{"formula": "Pb2Se6SnZr", "sg": "Cm", "case": "under +1.5% shear between [100] and [010]", "xc": "PBE", "hole eff. mass (directional harmonic avg.) [m₀]": 1.071}
{"formula": "Zn2SO", "sg": "Cm", "xc": "WC", "hole eff. mass (directional harmonic avg.) [m₀]": 0.429}
{"formula": "Cd3SeTe2", "sg": "P3m1", "xc": "PBE", "remark": "doubtful: the gap is so narrow that the bands may be inverted", "hole eff. mass (directional harmonic avg.) [m₀]": 0.104}
{"formula": "S4Se3Zn7", "sg": "R3m", "xc": "PBEsol", "hole eff. mass (directional harmonic avg.) [m₀]": 0.357}
{"formula": "CSi", "sg": "P-6m2", "case": "uniaxial [1-100] strain of +2%", "xc": "rev-vdW-DF2", "hole eff. mass (directional harmonic avg.) [m₀]": 0.726, "E_strain [meV atom⁻¹]": 7.883, "axial stress under uniaxial loading (tensile positive) [GPa]": 9.200, "experimental value": "unstrained CSi (4H, P63mc): hole mass 1 m_e (density-of-states)"}
{"formula": "Cd2MgSe3", "sg": "Imm2", "xc": "PBE", "hole eff. mass (directional harmonic avg.) [m₀]": 0.319}
{"formula": "Ge2O6Sn", "sg": "C222", "case": "under an applied pressure of 4 GPa", "xc": "r²SCAN", "remark": "doubtful", "hole eff. mass (directional harmonic avg.) [m₀]": 3.221}
{"formula": "AuIn2LiSe4", "sg": "I-4", "xc": "PBE", "hole eff. mass (directional harmonic avg.) [m₀]": 0.182}
{"formula": "ordered MgIn0.5Al1.5O4", "sg": "Cm", "case": "-0.8% (100) biaxial strain", "xc": "PBEsol+D3(BJ)", "hole eff. mass (directional harmonic avg.) [m₀]": 3.617}
{"formula": "Ge6Si5Sn", "sg": "C2", "case": "-1% (010) biaxial strain", "xc": "PBEsol", "hole eff. mass (directional harmonic avg.) [m₀]": 0.134, "E_strain [meV atom⁻¹]": 1.939, "mean in-plane stress (negative in compression) [GPa]": -1.413}
{"formula": "HfO2", "sg": "Pca2_1", "case": "[100] axis strained by +2%, remaining dimensions unchanged", "xc": "PBEsol", "hole eff. mass (directional harmonic avg.) [m₀]": 1.957, "E_strain [meV atom⁻¹]": 5.241, "axial stress under uniaxial loading (tensile positive) [GPa]": 7.284}
{"formula": "Sr2HfTiO6", "sg": "P4/mmm", "xc": "GLLB-SC", "remark": "doubtful", "hole eff. mass (directional harmonic avg.) [m₀]": 1.502}
{"formula": "Al7As4Sb3", "sg": "R3m", "case": "-4.5% (0001) biaxial strain", "xc": "rev-vdW-DF2", "remark": "doubtful: the gap is so narrow that the bands may be inverted", "hole eff. mass (directional harmonic avg.) [m₀]": 0.310}
{"formula": "Ag2AsNaS4", "sg": "I-42m", "xc": "LDA", "hole eff. mass (directional harmonic avg.) [m₀]": 0.642}
{"formula": "scheelite-type LaNaO8W2", "sg": "I-4", "case": "uniaxial [001] strain of +3%", "xc": "r²SCAN+rVV10", "hole eff. mass (directional harmonic avg.) [m₀]": 2.528}
{"formula": "rhombohedral BaO3Ti", "case": "+2.4% (0001) biaxial strain", "xc": "GLLB-SC", "hole eff. mass (directional harmonic avg.) [m₀]": 1.660}
{"formula": "ScPb2SbO6", "sg": "Fm-3m", "xc": "PBE", "remark": "doubtful", "hole eff. mass (directional harmonic avg.) [m₀]": 1.595}
{"formula": "MgZnCl4", "sg": "C2/m", "case": "-0.8% biaxial strain in the (100) plane", "xc": "r²SCAN+D4", "remark": "doubtful", "hole eff. mass (directional harmonic avg.) [m₀]": 1.326}
{"formula": "ISSb", "sg": "Pnma", "case": "+2% (001) biaxial strain", "xc": "LDA", "hole eff. mass (directional harmonic avg.) [m₀]": 0.451}
{"formula": "Bi2S3", "case": "two-dimensional (2D) nanosheet, both in-plane lattice constants changed by +1%", "xc": "SCAN", "hole eff. mass (directional harmonic avg.) [m₀]": 1.492}
{"formula": "ordered KNaSi0.25Ge0.75As2", "sg": "C2", "case": "-2.4% (001) biaxial strain", "xc": "PBEsol+D3", "remark": "doubtful", "hole eff. mass (directional harmonic avg.) [m₀]": 1.211}
{"formula": "ordered Ge1.5Sn1.5N4", "sg": "R-3m", "case": "+2% (11-20) biaxial strain", "xc": "PBE+D3(BJ)", "hole eff. mass (directional harmonic avg.) [m₀]": 0.754}
{"formula": "GaMgO4Sc", "sg": "R3m", "xc": "LAK", "hole eff. mass (directional harmonic avg.) [m₀]": 1.458}
{"formula": "CdAlGaS4", "sg": "I-4", "case": "-1% biaxial strain in the (110) plane", "xc": "rev-vdW-DF2", "hole eff. mass (directional harmonic avg.) [m₀]": 0.490, "E_strain [meV atom⁻¹]": 1.203, "mean in-plane stress (negative in compression) [GPa]": -0.817}